DFT results

1. bixbyite In2O3 in Ia-3, S-for-O substitution, charge +3, spin 1/2, about C1 symmetry, nucleus: In with 4 O at 2.04 to 2.11 Å and 1 S at 2.51 Å, 2.51 Å from the atom with the most spin: hybrid DFT (HSE06) (remark: this charge is never the stable one) NQCC of ¹¹⁵In 499 MHz, asymmetry of the EFG tensor 0.24, net unpaired spin inside the atomic Voronoi polyhedron 0.021 electrons, atomic s spin population ρs (PAW sphere) -0.004 electrons, p contribution to the site's PAW-sphere spin magnetisation 0.004 electrons, integrated d spin density inside the atomic PAW sphere 0.011 electrons
2. monoclinic ZnGaInO4 in P2/m, defect pair of a Sn-for-Ga substitution and a F interstitial defect, Ga and Zn ordered in rows, charge +1, spin 1/2, about Cs symmetry, nucleus: In with 6 O at 2.16 to 2.26 Å, 5.15 Å from the atom with the most spin: hybrid DFT (HSE06) NQCC of ¹¹⁵In 209 MHz, asymmetry of the EFG tensor 0.49, net unpaired spin inside the atomic Voronoi polyhedron -0.001 electrons, p contribution to the site's PAW-sphere spin magnetisation -0.001 electrons